Compound	Space group	System	Theory	Remark	Result
monoclinic HfO$_{2}$	-	yttrium substituting for hafnium, q = -1, defect density 1×10²⁰ cm⁻³, without phonon-carrier scattering, orientational average	HSE06 (partly with r²SCAN force constants) + T-matrix and Boltzmann transport	the same calculation in r2SCAN missed its lab check on dopants that give free carriers; the defect's scattering is probably a little low; the host's anharmonic force constants fit less well than usual	lattice contribution to thermal conductivity at 300 K including boundary scattering with L$_{b}$ = 20 nm 5.08 W/m-K; lattice contribution to thermal conductivity at 300 K including boundary scattering with L$_{b}$ = 100 nm 7.88 W/m-K; lattice contribution to thermal conductivity at 300 K including boundary scattering with L$_{b}$ = 1000 nm 10.9 W/m-K
beta-Ga2O3	C2/m	Cr on Ga's site, octahedral Ga site, neutral, 3 unpaired electrons, 1e20 defects/cm³, averaged over directions	HSE06 (partly with r²SCAN force constants) + T-matrix and Boltzmann transport	the same calculation in r2SCAN missed its lab check; leaves out scattering by the defect's spin or reorientation	lattice contribution to thermal conductivity at 300 K including boundary scattering with L$_{b}$ = 20 nm 5.48 W/m-K; lattice contribution to thermal conductivity at 300 K including boundary scattering with L$_{b}$ = 100 nm 8.80 W/m-K; lattice contribution to thermal conductivity at 300 K including boundary scattering with L$_{b}$ = 1000 nm 13.2 W/m-K
C	No. 227	interstitial nickel atom, neutral charge state	PBEsol (partly with r²SCAN force constants) + T-matrix and Boltzmann transport	the same calculation in r2SCAN missed its lab check; rough, as it's largely extrapolated to long waves; from a small supercell, whose images affect the defect strongly	κ$_{ph}$ (T = 300 K, n$_{def}$ = 1 × 10²¹ cm⁻³) 82.3 W/m-K
β-Si$_{3}$N$_{4}$	No. 176	boron substituting for nitrogen, neutral defect at the 2c nitrogen position on the 3-fold axis, boron off-site after relaxation, direction-averaged	r²SCAN + T-matrix and Boltzmann transport	this method missed its lab check; this method makes the pure crystal's conductivity far too high	lattice thermal conductivity at 300 K for a defect concentration of 1 × 10¹⁷ cm⁻³ 205 W/m-K; κ$_{L}$ at 300 K with 1 × 10¹⁸ defects/cm³ 203 W/m-K; κ$_{ph}$ (T = 300 K, n$_{def}$ = 1 × 10¹⁹ cm⁻³) 190 W/m-K; lattice heat conductivity for 1 × 10²⁰ defects per cubic centimetre at 300 K 133 W/m-K; κ$_{ph}$ (T = 300 K, n$_{def}$ = 1 × 10²¹ cm⁻³) 64.3 W/m-K
α-Al$_{2}$O$_{3}$	-	germanium substituting for aluminum, charge state +1, free-carrier scattering neglected, directionally averaged	PBEsol (partly with r²SCAN force constants) + T-matrix and Boltzmann transport	the same calculation in r2SCAN missed its lab check on dopants that give free carriers; the defect's scattering is probably a little low	lattice thermal conductivity at 300 K for a defect concentration of 1 × 10¹⁷ cm⁻³ 36.5 W/m-K; κ$_{L}$ at 300 K with 1 × 10¹⁸ defects/cm³ 36.4 W/m-K; κ$_{ph}$ (T = 300 K, n$_{def}$ = 1 × 10¹⁹ cm⁻³) 35.8 W/m-K; lattice heat conductivity for 1 × 10²⁰ defects per cubic centimetre at 300 K 31.7 W/m-K; κ$_{ph}$ (T = 300 K, n$_{def}$ = 1 × 10²¹ cm⁻³) 20.1 W/m-K
zinc-blende BP	-	chromium substituting for boron, q = +1, S = 2/2, without phonon–carrier scattering, n$_{def}$ = 1×10²⁰ cm⁻³	r²SCAN + T-matrix and Boltzmann transport	this method missed its lab check on dopants that give free carriers; leaves out scattering by the defect's spin or reorientation	lattice thermal conductivity κ$_{L}$ at 300 K in the mass-only approximation for defect scattering 215 W/m-K; lattice thermal conductivity κ$_{L}$ at 300 K including only the force-constant perturbation of the defect 184 W/m-K
wurtzite ZnO	-	lanthanum substituting for zinc, q = +1, defect density 1×10²⁰ cm⁻³, without phonon-carrier scattering, orientational average	HSE06 (partly with r²SCAN force constants) + T-matrix and Boltzmann transport	the same calculation in r2SCAN missed its lab check on dopants that give free carriers; the defect's scattering is probably a little low	lattice contribution to thermal conductivity at 300 K including boundary scattering with L$_{b}$ = 20 nm 8.90 W/m-K; lattice contribution to thermal conductivity at 300 K including boundary scattering with L$_{b}$ = 100 nm 14.9 W/m-K; lattice contribution to thermal conductivity at 300 K including boundary scattering with L$_{b}$ = 1000 nm 21.0 W/m-K
4H-SiC	-	molybdenum substituting for carbon, polytype 4H, h site, charge q = +2, relaxed off-site into a configuration resembling Mo_i–V_C, free-carrier scattering omitted, defect density 1e20/cm³, directional average	r²SCAN + T-matrix and Boltzmann transport	this method missed its lab check on dopants that give free carriers	lattice thermal conductivity κ$_{L}$ at 300 K in the mass-only approximation for defect scattering 173 W/m-K
ZB InAs	-	zinc substituting for indium, -1 charge state, excluding phonon scattering by free carriers	PBEsol (partly with r²SCAN force constants) + T-matrix and Boltzmann transport	the same calculation in r2SCAN missed its lab check on dopants that give free carriers; the defect's scattering is probably a little low; the change in the bonds probably reaches beyond the atoms calculated; the host's gap nearly or wholly closes in this functional	lattice thermal conductivity at 300 K for a defect concentration of 1 × 10¹⁷ cm⁻³ 20.8 W/m-K; κ$_{L}$ at 300 K with 1 × 10¹⁸ defects/cm³ 20.8 W/m-K; κ$_{ph}$ (T = 300 K, n$_{def}$ = 1 × 10¹⁹ cm⁻³) 20.3 W/m-K; lattice heat conductivity for 1 × 10²⁰ defects per cubic centimetre at 300 K 17.5 W/m-K; κ$_{ph}$ (T = 300 K, n$_{def}$ = 1 × 10²¹ cm⁻³) 10.5 W/m-K
bixbyite In$_{2}$O$_{3}$	-	molybdenum substituting for indium, In position of site symmetry C2, defect charge +3, defect density 1E20/cm³, electron-phonon scattering not included	HSE06 (partly with r²SCAN force constants) + T-matrix and Boltzmann transport	the same calculation in r2SCAN missed its lab check on dopants that give free carriers	lattice thermal conductivity κ$_{L}$ at 300 K in the mass-only approximation for defect scattering 12.7 W/m-K
cubic GaSb	-	phosphorus substituting for antimony, neutral charge state	r²SCAN + T-matrix and Boltzmann transport	this method missed its lab check	lattice thermal conductivity at 300 K for a defect concentration of 1 × 10¹⁷ cm⁻³ 36.2 W/m-K; κ$_{L}$ at 300 K with 1 × 10¹⁸ defects/cm³ 36.1 W/m-K; κ$_{ph}$ (T = 300 K, n$_{def}$ = 1 × 10¹⁹ cm⁻³) 34.6 W/m-K; lattice heat conductivity for 1 × 10²⁰ defects per cubic centimetre at 300 K 26.1 W/m-K; κ$_{ph}$ (T = 300 K, n$_{def}$ = 1 × 10²¹ cm⁻³) 11.3 W/m-K
zinc-blende AlP	F-43m	Zn on Al's site, charge -1, no free-carrier scattering, 1e20 defects/cm³	PBEsol (partly with r²SCAN force constants) + T-matrix and Boltzmann transport	the same calculation in r2SCAN missed its lab check on dopants that give free carriers; the defect's scattering is probably a little low	lattice contribution to thermal conductivity at 300 K including boundary scattering with L$_{b}$ = 20 nm 9.65 W/m-K; lattice contribution to thermal conductivity at 300 K including boundary scattering with L$_{b}$ = 100 nm 19.1 W/m-K; lattice contribution to thermal conductivity at 300 K including boundary scattering with L$_{b}$ = 1000 nm 32.5 W/m-K
zinc-blende Ge$_{0.5}$Si$_{0.5}$	-	interstitial phosphorus atom, ordered cell, defect charge +1, defect density 1e20 cm⁻³, scattering by free carriers not included	r²SCAN + T-matrix and Boltzmann transport	this method missed its lab check on dopants that give free carriers; the real, disordered material conducts heat much less well; rough, as an atom is too loosely held to be harmonic	phonon thermal conductivity at 300 K including only the defect's force-constant perturbation and not its mass 47.6 W/m-K
diamond-cubic Ge	-	interstitial boron atom, +1 charge state, 1 × 10²⁰ defects per cm³, excluding phonon scattering by free carriers	r²SCAN + T-matrix and Boltzmann transport	this method missed its lab check on dopants that give free carriers	lattice contribution to thermal conductivity at 300 K including boundary scattering with L$_{b}$ = 20 nm 6.26 W/m-K; lattice contribution to thermal conductivity at 300 K including boundary scattering with L$_{b}$ = 100 nm 11.8 W/m-K; lattice contribution to thermal conductivity at 300 K including boundary scattering with L$_{b}$ = 1000 nm 21.6 W/m-K
cubic BAs	F-43m	Zr on B's site, charge +1, Zr relaxed off the site, no free-carrier scattering	PBEsol (partly with r²SCAN force constants) + T-matrix and Boltzmann transport	the same calculation in r2SCAN missed its lab check on dopants that give free carriers; rough, as it's largely extrapolated to long waves; from a small supercell, whose images affect the defect strongly	κ$_{ph}$ (T = 300 K, n$_{def}$ = 1 × 10²¹ cm⁻³) 34.0 W/m-K
wurtzite BeO	P63mc	Ga on Be's site, charge +1, no free-carrier scattering, 1e20 defects/cm³, averaged over directions	HSE06 (partly with r²SCAN force constants) + T-matrix and Boltzmann transport	the same calculation in r2SCAN missed its lab check on dopants that give free carriers	lattice thermal conductivity κ$_{L}$ at 300 K in the mass-only approximation for defect scattering 199 W/m-K
wurtzite InN	P63mc	O on N's site, charge +1, no free-carrier scattering, 1e20 defects/cm³	HSE06 (partly with r²SCAN force constants) + T-matrix and Boltzmann transport	the same calculation in r2SCAN missed its lab check on dopants that give free carriers; the defect's scattering is probably a little low	in-plane (⊥ c) lattice thermal conductivity at 300 K 105 W/m-K; c-axis lattice thermal conductivity κ$_{L}$ at 300 K 109 W/m-K
rutile GeO$_{2}$	No. 136	silicon substituting for germanium, neutral charge state, isotropic average	r²SCAN + T-matrix and Boltzmann transport	this method missed its lab check	lattice thermal conductivity at 300 K for a defect concentration of 1 × 10¹⁷ cm⁻³ 53.5 W/m-K; κ$_{L}$ at 300 K with 1 × 10¹⁸ defects/cm³ 53.5 W/m-K; κ$_{ph}$ (T = 300 K, n$_{def}$ = 1 × 10¹⁹ cm⁻³) 53.1 W/m-K; lattice heat conductivity for 1 × 10²⁰ defects per cubic centimetre at 300 K 49.6 W/m-K; κ$_{ph}$ (T = 300 K, n$_{def}$ = 1 × 10²¹ cm⁻³) 35.2 W/m-K
3C-GaP	-	oxygen substituting for phosphorus, -1 charge state, 1 × 10²⁰ defects per cm³, excluding phonon scattering by free carriers	PBEsol (partly with r²SCAN force constants) + T-matrix and Boltzmann transport	the same calculation in r2SCAN missed its lab check on dopants that give free carriers; from a small supercell, whose images affect the defect strongly	lattice thermal conductivity κ$_{L}$ at 300 K in the mass-only approximation for defect scattering 92.4 W/m-K
wurtzite GaN	P63mc	Er on Ga's site, neutral, averaged over directions	HSE06 (partly with r²SCAN force constants) + T-matrix and Boltzmann transport	the same calculation in r2SCAN missed its lab check; from a small supercell, whose images affect the defect strongly	lattice thermal conductivity at 300 K for a defect concentration of 1 × 10¹⁷ cm⁻³ 237 W/m-K; κ$_{L}$ at 300 K with 1 × 10¹⁸ defects/cm³ 229 W/m-K; κ$_{ph}$ (T = 300 K, n$_{def}$ = 1 × 10¹⁹ cm⁻³) 188 W/m-K; lattice heat conductivity for 1 × 10²⁰ defects per cubic centimetre at 300 K 100 W/m-K; κ$_{ph}$ (T = 300 K, n$_{def}$ = 1 × 10²¹ cm⁻³) 32.8 W/m-K
2H-AlN	-	gallium substituting for aluminum, N$_{defect}$ = 1E+20 cm-3, zero defect charge	PBEsol (partly with r²SCAN force constants) + T-matrix and Boltzmann transport	the same calculation in r2SCAN missed its lab check	in-plane (⊥ c) lattice thermal conductivity at 300 K 170 W/m-K; c-axis lattice thermal conductivity κ$_{L}$ at 300 K 166 W/m-K
zinc-blende AlAs	F-43m	Si on Al's site, charge +1, no free-carrier scattering, 1e20 defects/cm³	r²SCAN + T-matrix and Boltzmann transport	this method missed its lab check on dopants that give free carriers	lattice thermal conductivity κ$_{L}$ at 300 K in the mass-only approximation for defect scattering 100 W/m-K
diamond cubic Si	-	gallium at a substitutional site, -1 charge state, excluding phonon scattering by free carriers	PBEsol (partly with r²SCAN force constants) + T-matrix and Boltzmann transport	the same calculation in r2SCAN missed its lab check on dopants that give free carriers	lattice thermal conductivity at 300 K for a defect concentration of 1 × 10¹⁷ cm⁻³ 131 W/m-K; κ$_{L}$ at 300 K with 1 × 10¹⁸ defects/cm³ 129 W/m-K; κ$_{ph}$ (T = 300 K, n$_{def}$ = 1 × 10¹⁹ cm⁻³) 117 W/m-K; lattice heat conductivity for 1 × 10²⁰ defects per cubic centimetre at 300 K 81.4 W/m-K; κ$_{ph}$ (T = 300 K, n$_{def}$ = 1 × 10²¹ cm⁻³) 37.5 W/m-K
ZnInGaO$_{4}$	No. 160	tin substituting for indium, ordered cell, defect charge +1, defect density 1e20 cm⁻³, scattering by free carriers not included	r²SCAN + T-matrix and Boltzmann transport	this method missed its lab check on dopants that give free carriers; the defect's scattering is probably a little low; the real, disordered material conducts heat much less well	in-plane (⊥ c) lattice thermal conductivity at 300 K 26.5 W/m-K; c-axis lattice thermal conductivity κ$_{L}$ at 300 K 19.3 W/m-K
zinc-blende GaAs	No. 216	interstitial nitrogen atom, -1 charge state, excluding phonon scattering by free carriers	PBEsol (partly with r²SCAN force constants) + T-matrix and Boltzmann transport	the same calculation in r2SCAN missed its lab check on dopants that give free carriers; the defect's scattering is probably a little low; from a small supercell, whose images affect the defect strongly; rough, as it relaxed to another structure than r2SCAN's; that move may be an artifact of one k-point; rough, as its distortion may be an artifact of one k-point	lattice thermal conductivity at 300 K for a defect concentration of 1 × 10¹⁷ cm⁻³ 35.8 W/m-K; κ$_{L}$ at 300 K with 1 × 10¹⁸ defects/cm³ 34.9 W/m-K; κ$_{ph}$ (T = 300 K, n$_{def}$ = 1 × 10¹⁹ cm⁻³) 29.6 W/m-K; lattice heat conductivity for 1 × 10²⁰ defects per cubic centimetre at 300 K 17.4 W/m-K; κ$_{ph}$ (T = 300 K, n$_{def}$ = 1 × 10²¹ cm⁻³) 6.75 W/m-K